α-cristobalite SiO2(101) surface with 4.9 single silanol groups per nm², C atom (in C6H20HfLaN3O2; bonded to 3 H, N and La) of the adsorbed product of the step La-O-H* + Hf(NMe2)4 → La-O-Hf(NMe2)3* + HNMe2 (earlier: LaCp3 binds at O-H and loses Cp as CpH, then H2O replaces the grafted group's Cp with OH, releasing CpH (twice)), coverage 0.61 × 10¹⁴ cm⁻² / HSE06 ΔSCF on r2SCAN+rVV10 geometries (remark: not checked against measurements; the product may have lower forms; less sure, as electrons probably drifted into a level that the hole pulls down) / C 1s core-electron binding energy shift (ΔCEBE) relative to C coordinated by 3 H and one N in the free TDMAH molecule 0.81 eV
P21/c ZrO2 co-doped with 6.25% Gd and 6.25% Ga on the cation sublattice, charge-compensated by vacancies on 3.12% of O sites, no applied stress, one SQS realization with cell contents Zr28Gd2Ga2O62 / DFT (PBEsol) (remark: not checked against measurements) / average high-frequency dielectric constant ε_∞ 5.14
Ti-substituted HfO2 with the tetragonal P42/nmc structure and an Ti cation fraction of 6.25%, in-plane lattice fixed to the polar phase's (111) plane at -1% biaxial strain, most stable orientation of this phase, one Hf30Ti2O64 special quasirandom structure / HSE06 on r2SCAN+rVV10 geometries (remark: not checked against measurements; the tetragonal cell is distorted, and is tetragonal only on average) / HOMO energy relative to the polar Pca2_1 film, anion-aligned -0.09 eV / conduction band minimum relative to that of the polar Pca21 film (aligned at the anions) 0.34 eV
SiC (4H polytype, (0001) surface, each top Si singly H-terminated), etch step (*C)2SiH2 + H(g) → (*C)SiH3 + *C• (H• breaking the Si-C back bond, from the Si side; once the site has reacted with 1 H2), 0.98 nm² surface cell / RPBE//r2SCAN+rVV10 (remark: not checked against measurements; on the hexagonally stacked one of this polytype's two terraces) / E_ads of the reactant (negative if bound) 0.08 eV
N2H4* → 2 NH2* on NH-precovered Ru(0001) (5.9 NH/nm²), surface cell area 1.02 nm² / harmonic transition-state theory on rev-vdW-DF2 (remark: this method missed its lab check on clean surfaces' barriers; any barrier to entering the layer is left out) / log10 of the reactive sticking coefficient at 300 °C, neglecting site blocking by the layer 0.0
SrSn4 [Cmcm], r2SCAN structure, axes a < c < b / HSE06 + Boltzmann transport with a constant mean free path (remark: not checked against measurements) / transverse orbital magnetoresistance Δρ/ρ at Bλ = 100 T nm (averaged over three axes) 6.4 % / transverse orbital magnetoresistance Δρ/ρ at Bλ = 1000 T nm (averaged over three axes) 130 % / longitudinal orbital MR ratio [ρ(B) − ρ(0)]/ρ(0) at Bℓ = 100 T nm, three-axis mean 3.0 % / longitudinal orbital MR ratio [ρ(B) − ρ(0)]/ρ(0) at Bℓ = 1000 T nm, three-axis mean 45 %
Al-terminated theta-CuAl2(110) joined to Al2-terminated theta-CuAl2(110) through 3.3 × 10¹⁴ atoms cm⁻² of fluorine, listed in order from bottom to top, close-packed rows aligned in plane / RPBE (remark: the same calculation in r2SCAN missed its lab check; an idealized interface) / work of separation at the weakest cut 1.18 J/m²
t-ZrO2:Sr (P42/nmc) with 6.25% Sr on the cation sublattice and 3.12% charge-compensating V_O on the O sublattice, no applied stress, one SQS realization with cell contents Zr30Sr2O62 / DFT (PBEsol) (remark: not checked against measurements) / shortest pseudocubic lattice parameter 5.097 Å / b_pc (a_pc ≤ b_pc ≤ c_pc) 5.114 Å / pseudocubic long-axis length 5.158 Å
clean AlN(10-10) surface, surface Al atom (bonded to 3 N, and to O of the adsorbate; 0.1 Å above the adsorbate-free surface's top heavy atom) beside reacted MeOH (split into CH3O (on Al) and H (on N)), coverage 1.08 × 10¹⁴ cm⁻² / PBEsol ΔSCF on r2SCAN+rVV10 geometries (remark: its lab check passed, but had no case like this; other products may be lower) / Al 2p3/2 chemical shift referenced to the substrate's own Al 2p3/2 line 0.28 eV
diamond cubic Si [Fd-3m], Cl on Si's site, in its lowest form at each charge / DD-r2SCAN (remark: the spin is unsure) / (+1/+2) thermodynamic transition level above the valence band edge 0.08 eV / linear pressure coefficient of ε(+2/+1) − E_VBM -2 meV/GPa / pressure coefficient of the depth of the (+2/+1) charge transition level below the conduction band edge -15 meV/GPa
bare Ir(111), Cl atom (in Cl3OW; bonded to W, and to Ir of the surface; Cl-W 2.48 Å, Cl-surface Ir 2.43 Å) of reacted WOCl4 (split into Cl3OW (on Ir) and Cl (on Ir)), coverage 0.98 per nm² / RPBE ΔSCF on r2SCAN+rVV10 geometries (remark: not checked against measurements; other products may be lower) / BE(Cl 2p3/2) + Φ(adsorbate-free surface) − BE(Cl 2p3/2, Cl bonded to W in WOCl4 gas) -2.04 eV
CH2C(CH2)NH(ads) → CH2C(CH2)N(ads) + H(ads) on Si-terminated CoSi2(111) / RPBE//rev-vdW-DF2 / energy barrier for the surface reaction from the adsorbed initial state 1.03 eV
amorphous InGaZnO4, O atom (bonded to 1 In, 1 Ga and 2 Zn at 1.85 to 2.25 Å), undefected host, quenched structure no. 5 / r2SCAN with semicore states (remark: such values missed their lab check; a learned potential made the glass) / ¹⁷O quadrupole coupling constant (C_Q) -2.49 MHz
gaseous As(CF3)3⁺, doublet, cation of: tris(trifluoromethyl)arsine / ωB97X-D3(BJ) / center-to-ligand As-C separation 2.040 Å / C–As–C angle 108 °
O2 on Se's site in free-standing monolayer PdSe2 (pentagonal) / r2SCAN+rVV10 (remark: the carrier is lower when delocalised; the same atoms are lower as another defect; such values missed their lab check) / (0/+1) thermodynamic transition level above the valence band edge -0.60 eV / donor ionization energy (0/+1) 2.21 eV / CTL (+1/0) w.r.t. vacuum -6.21 eV
hawleyite (CdS), As_{S} / DD-RSH-CAM (remark: an unsure finite-size correction; this method missed its lab check) / (+3/+5) thermodynamic transition level above the valence band edge 0.43 eV / (+3/+5) thermodynamic transition level below the conduction band edge 2.25 eV
transition state of oxygen in-diffusion at the (111) surface of rhodium, O overlayer of areal density 10.6 nm⁻² (6 atoms per cell), most weakly held atom between its optimal sites on the surface and no more than 2.15 Å beneath it, remainder left adsorbed / rev-vdW-DF2 (remark: the saddle leads to a state with a displaced host atom) / lower frequency of the two O modes orthogonal to the reaction coordinate in a rigid host 378 cm⁻¹ / vibrational wavenumber of O in the frozen host (upper of two modes normal to the path) 523 cm⁻¹
dissociative electron ionisation of an isolated RuH(PF3)2 molecule giving neutral Ru(PF3)2, H⁺ and 2 outgoing electrons / r2SCAN-D4//ωB97X-D3(BJ) (remark: not checked against measurements; a ground state's spin is unsure) / thermodynamic threshold energy at 0 K 16.44 eV
2-atom Cu cluster on chlorinated monoclinic HfO2(-111), with 2.3 terminal Cl and 6.9 bridging Cl per nm², most stable structure found, including reactions with the surface / DFT (PBEsol) (remark: the same calculation in r2SCAN+rVV10 missed its lab check; it reacts with the surface, and a lower structure may well be missing) / energy gain per atom on clustering of isolated adatoms (positive if clustering is favorable) 0.24 eV / E/atom above the bulk metal 1.88 eV / average energy per atom needed to remove all atoms of the cluster from the surface to vacuum as free atoms 2.20 eV
a rearranged form of amorphous Si3N4 with NH2 and NH, after adsorbing 3.4 HF per nm², 1.16 nm² cell / r2SCAN+rVV10 (remark: a rebuilt layer, which a real surface needn't reach; one patch of a glass that a learned potential made) / Bader charge state (average net charge) of newly added F attached to 1 Si -0.89 e / d(F-Si), mean for added F bonded to 1 Si 1.610 Å
lone Rh ad-atom directly on MgO(100), with no layer in between / r2SCAN+rVV10 (remark: this method missed its lab check on barriers) / hopping barrier along the easiest diffusion direction 0.139 eV
a free-standing (110) film of 8 cation layers cut from polar orthorhombic (Pca21) ZrO2, polar axis c, with 1 × (O replaced by 2 Cl) on each face per 37 Å² cell / one-shot HSE06 on r2SCAN+rVV10 orbitals and geometries (remark: this method missed its lab check; the k-mesh can miss a band edge) / depth of the bulk valence band maximum below the average of the two surface vacuum levels 9.52 eV
Si(GeH3)(SiH3)(OH)-H + H2O (aqueous Si-H cleavage, SiGe cluster model), direct pathway with no adduct intermediate, in pure water, 3 extra water molecules treated explicitly / ωB97M-V/C-PCM//B3LYP-D4 (remark: this method missed its lab check) / Gibbs free energy of activation ΔG‡ at 25 °C for the greatest climb from the reactants or any previously reached minimum 119.4 kJ/mol / base-10 logarithm of the per-bond Eyring rate (s⁻¹) in neat water at 25 °C -8.1
Mo3Si [Pm-3n, cubic], freestanding 0.43 nm thick membrane with (110) surface orientation, made, conduction along [1-10] at 300 K, 5 layers of atoms, each face ending in silicon / PBEsol + non-self-consistent spin-orbit coupling on rescaled r2SCAN geometries (remark: not checked against measurements) / ballistic conductance per unit width 4.29 G₀/nm / ballistic conductance per unit area 0.774 ×10¹⁵ S/m² / area-normalized ballistic conductance relative to bulk 1.01 / σ/σ_bulk (same constant τ) 0.763
ceria (CeO2) [Fm-3m, cubic], Cr_{i} / r2SCAN with HSE06 band edges (remark: a lower state may be missing; less sure for a partly filled d or f shell; r2SCAN misplaces the host's 4f levels; the host's gap may be too narrow) / (+2/+3) thermodynamic transition level above the valence band edge 2.37 eV / (+2/+3) thermodynamic transition level below the conduction band edge 1.26 eV
[TeCl5]- (solvent: water), square pyramidal, singlet / ωB97M-V/SMD//B3LYP-D4 with 12 explicit outer waters / summed IAO partial charge of the outer waters -0.15 e
the reaction SiH2Cl2* → SiHCl2* + H* on Mo(110) / RPBE//rev-vdW-DF2 (remark: not checked against measurements) / ΔE_rxn (species adsorbed separately) -0.27 eV
(100) face of bare copper, ordered monolayer of the phosphonic acid C6H7O3P (R-PO(OH)2 → RPO3H* + ½ H2, R = phenyl) / rev-vdW-DF2 (remark: not checked against measurements; a small difference, which magnifies errors) / grafting energy per additional molecule between grafting densities of 3.94 and 4.51 nm⁻² (negative = favourable) -1.5 eV
the gas-phase dissociation Si2H5(NiPr2) → SiH3SiHN(CH(CH3)2)2 + H, parent molecule: (diisopropylamino)disilane / r2SCAN-D4//ωB97X-D3(BJ) (remark: not checked against measurements) / BDE(0 K) 3.42 eV
clean (0001) surface of cobalt, surface Co atom (bonded to 9 Co, and to F of the adsorbate; 0.2 Å above the adsorbate-free surface's top heavy atom; one of 6 alike) beside reacted MoF6 (split into F5Mo (on Co) and F (on Co)), coverage 1.19 × 10¹⁴ cm⁻² / r2SCAN ΔSCF on r2SCAN+rVV10 geometries (remark: its lab check passed, but had no case like this; its calibration, in a metal, may not carry over; other products may be lower; about the mean of a spin-split line) / Co 2p3/2 core-electron binding energy (CEBE) from E_F on a scale anchored to one measured line 778.24 eV
gas-phase dissociative ionization e⁻ + GaH3(thf) → GaH2(thf)⁺ + H + 2 e⁻, thf: tetrahydrofuran / PBE0-D3(BJ)//ωB97X-D3(BJ) (remark: not checked against measurements) / thermodynamic threshold energy at 0 K 8.64 eV
splitting of a free PO2H molecule into neutral P(O)H and O fragments / ωB97M-V//ωB97X-D3(BJ) (remark: not checked against measurements) / BDE(0 K) 5.72 eV